## Ba₂InGe (P2₁/m)
r2SCAN meta-GGA results
stiffness matrix element C44: 25.6 GPa
stiffness matrix element C55: 13.8 GPa
stiffness matrix element C66: 15.7 GPa
stiffness matrix element C15: 1.9 GPa
stiffness matrix element C25: 1.7 GPa
stiffness matrix element C35: 3.3 GPa

## MnRhPt6 (Fm-3m)
r2SCAN meta-GGA results
stiffness matrix element C11: 341 GPa
stiffness matrix element C12: 205 GPa
stiffness matrix element C44: 106 GPa